Calculated properties

Crystal	Symmetry	Method	Result
Ni5Pt4	I4/mmm, no. 139	r²SCAN	atomic volume 12.9 Å^3/atom
DyNiZn	P-62m, no. 189	r²SCAN	Zn-site V_zz 1.60 ×10²¹ V/m²; (V_xx − V_yy)/V_zz at the Zn site 0.95; magnitude of C_Q(Zn) 4.71 MHz; highest-frequency Zn NQR line 1.26 MHz
Tl2ThI4Br2	C2/m	r2SCAN shifted to the HSE06 gap with spin–orbit coupling	long-wavelength refractive index 2.17; clamped-ion dielectric permittivity ε(∞) 4.71; optical constant n at 589 nm 2.29; double refraction at long wavelengths 0.073; birefringence at a wavelength of 589 nm 0.091; Abbe number 13
Mg2Zr2Zn15	R-3m, no. 166	r²SCAN	atomic volume 15.2 Å^3/atom
Tl2(SeH)Cl	P21/m, no. 11	r2SCAN+rVV10	occupied Se 4p band centre relative to the VBM -2.26 eV; 3p-projected electron count per Cl site in the occupied bands 5.4; occupied Cl 3p band centre relative to the VBM -2.66 eV
La3Al4Ge4	C2/m, no. 12	r²SCAN	unscreened plasma energy of the conduction electrons 3.05 eV; minimum principal-axis bare plasma energy ħω_p,min 2.50 eV; lowest plasmon energy 13.99 eV; LSPR quality factor −ε′/ε″ (λ = 633 nm) 0.16; solar absorptance at zero transmittance 41 %; T_vis of a 10 nm film 27 %
Ni2InAl	P63/mmc, no. 194	r²SCAN	average Bader volume of Ni 15.9 Å³; average Bader volume of In 17.1 Å³; average Bader volume of Al 7.6 Å³
LiSrCrF6	P312, no. 149	r2SCAN+U	mean Cr spin magnetic moment including the spin polarization it induces 3 μB
Ag5Zn4In	P4/mmm, no. 123	r²SCAN	formation energy from the elements -0.02 eV/atom
Ce2Ni2In	P4/mbm, no. 127	r²SCAN	reflectance trough wavelength 490 nm; reflectance at the dip 51 %
CsTl2CeF6	P21/c, no. 14	r2SCAN+U	convex hull distance ΔE_hull 62 meV/atom; crystal density 5.79 g cm⁻³
IrZn2Al	I4/mmm, no. 139	r²SCAN	average Bader charge of Ir -2.18 e; average Bader charge of Zn 0.13 e; average Bader charge of Al 1.92 e
TiPdSb	Pnma, no. 62	r²SCAN	plasma energy ħω_p 1.29 eV; rms electron group velocity at E_F 1.79 ×10⁵ m/s; λ × ρ_0 56.8 ×10⁻¹⁶ Ω m²; ħω_p,min 1.02 eV; Drude plasma energy (maximum over directions) 1.52 eV; product of resistivity and electron mean free path along the most favourable axis 43.0 ×10⁻¹⁶ Ω m²
MgPd8Pt2	C2/m	r²SCAN	magnetic moment 0.12 μB/atom
MnH2Cl2	C2/m	r2SCAN with spin–orbit coupling	MAE density 0.0001 MJ/m³; E_MCA 0.0001 meV per magnetic atom; spin magnetisation 0.61 T
Mg3TiPd4	P4/mmm, no. 123	r²SCAN	Ti-site V_zz 0.57 ×10²¹ V/m²; (V_xx − V_yy)/V_zz at the Ti site 0.00; magnitude of C_Q(Ti) 3.38 MHz; highest-frequency Ti NQR line 0.724 MHz
Rh4Pt4Sn	I4/mmm	r²SCAN	minimum Rh–Pt interatomic distance 2.75 Å; minimum Rh–Sn interatomic distance 2.76 Å
EuCrO4	I41/amd, no. 141	r²SCAN	shear modulus 33.9 GPa; E-modulus 90.4 GPa; Poisson ratio (ν) 0.33; crystal density 5.20 g cm⁻³; incompressibility K 89.4 GPa; Ranganathan–Ostoja-Starzewski anisotropy index 5.0
Y2ScTe3	Immm, no. 71	r2SCAN+rVV10	unscreened plasma energy of the conduction electrons 4.80 eV; minimum principal-axis bare plasma energy ħω_p,min 4.08 eV; lowest plasmon energy 16.17 eV; LSPR quality factor −ε′/ε″ (λ = 633 nm) 0.71; solar absorptance at zero transmittance 46 %; T_vis of a 10 nm film 79 %
NiRuGe	Cm, no. 8	r²SCAN	imaginary part of the interband dielectric function at 3 eV 14; imaginary part of the interband dielectric function at 5 eV 8.0
Ca3YHf2As6	C2/m, no. 12	r²SCAN	L* value 70; CIELAB red-green coordinate a* -6; b* 11; chroma (C*_ab) 13
Pd5Pt2Ga3	C2/m	r²SCAN	reflectance at 450 nm 56 %; reflectance at 550 nm 59 %; reflectance at 633 nm 62 %; reflectance at 650 nm 62 %
Rb2TlAgCl4	Cmcm, no. 63	r2SCAN+rVV10	average Bader volume of Rb 27.3 Å³; average Bader volume of Tl 34.1 Å³; average Bader volume of Ag 23.0 Å³; average Bader volume of Cl 34.9 Å³
Bi8AuAsCl9	P21/c	r2SCAN+rVV10	minimum Au–As interatomic distance 2.56 Å; minimum Bi–Cl interatomic distance 2.66 Å; minimum Bi–Au interatomic distance 2.88 Å